Calculated properties

* CaOF (C2/m): hybrid DFT (HSE06) cell volume per atom 13.2 Å³/atom
* B$_{2}$SbAs (P-4m2): rMGGAC m$_{h}$* (harmonic average over directions) 0.248 mₑ
* Ca$_{2}$CoNi$_{3}$P$_{4}$ (P-4m2): PET-OMat-S (machine-learned potential) bulk modulus B$_{0}$ 119 GPa
* Ta4MoRuC2N4 (Cm): optPBE-vdW cell volume per atom 11.8 Å³/atom